DFT results

Within HSE, Pb<sub>15</sub>RhS<sub>32</sub> in P1, triclinic is found to have a formation enthalpy of -0.3 eV/atom.
The (01-12) surface of LiNbF6 in R-3 was studied in HSE06, with the vacuum from r2SCAN+rVV10, where its ionization energy (HSE06) equals 12.05 eV and its electron affinity χ of the lowest-energy surface calculated with HSE06 equals 4.44 eV.